Simulation summary

With vdW-DF2, we obtain for Ba$_2$RuHgO$_6$ (barium ruthenium mercury oxide) in #225 a net magnetization of 0.20 Bohr magnetons per atom.
Calculations on InFeGaF6 in C2 with AM05 yield a largest on-site spin moment of 3.633 μB.
Calculations on ZrVMo$_2$N$_4$ (zirconium vanadium molybdenum nitride) in #2 with PBEsol yield a Voigt–Reuss–Hill shear modulus of 192.2 GPa, a modulus of elasticity (Hill average) of 482.3 GPa, a maximum zone-centre vibrational frequency of the computational cell of 652.7 1/cm, a polycrystalline Poisson's ratio ν (Hill average) of 0.254, a polycrystalline longitudinal sound velocity of 8.488 km/s and a polycrystalline shear wave velocity of 4.871 km/s.
With LDA, we obtain for intermetallic AgCu$_8$ in #12 (remark: doubtful: the k-mesh, or the interpolation on it, may be too coarse) a D(E) averaged from about 0.2 eV below to about 0.2 eV above E$_F$ of 0.303 states/eV per atom.